We ran PET-OMat-S (machine-learned potential) on Nb2AlC MAX phase in P63/mmc and found that its volume is 15 A^3/atom.
We ran PBE+U on Eu2Co12Ni5 in R-3m and found that its volume is 13 A^3/atom.
We ran r2SCAN on GaAl5P6 in Pm and found that its calculated minimum direct band gap is 1.925 eV.
We ran LDA (VWN) on WP (tungsten monophosphide) in P-6m2 (at 2.5 GPa) and found that its density of states within about 0.2 eV of the Fermi energy is 0.372 states/eV per atom and its average v_F is 6.945 10⁵ m/s.
We ran MS2 on InAl3P2As2 in Pmm2 (remark: doubtful: it includes the strain energy of another functional's geometry) and found that its formation energy from the elements is -0.6 eV/atom.
We ran PBE0@PBE on TaNbO5 in P2_1/m (+1.2% strain applied along the [010] axis) and found that its calculated minimum direct band gap is 4.561 eV.
When ZrS2 (zirconium disulphide) in Pca2_1 is calculated with HSE06, the calculated minimum direct band gap is 1.987 eV.
We ran r2SCAN on Ni3Cu3Sn2 in R3m and found that its density of states within about 0.2 eV of the Fermi energy is 0.434 states/eV per atom.